We ran DFT (r2SCAN) on magnetite (Fe3O4) (+2% [110] uniaxial strain, lateral dimensions fixed) and found that its net magnetization is 0.57 μB/atom. When unstrained Fe3O4 (inverse spinel, Fd-3m) is measured, the saturation moment per atom is 0.586 μB (low temperature).

When Ru2AlB2 (#65) is calculated with PBEsol+SOC, the density of states within about 0.2 eV of the Fermi energy is 0.334 states/eV per atom.

When AuCu2Ag (#119) is calculated with DFT (r2SCAN), the cell volume per atom is 14.5 A^3/atom.

When PtCo2CuRuAl5 (Cm) (-3% uniaxial strain along [010]) is calculated with DFT-PBEsol, the calculated Eg is 0.00 eV.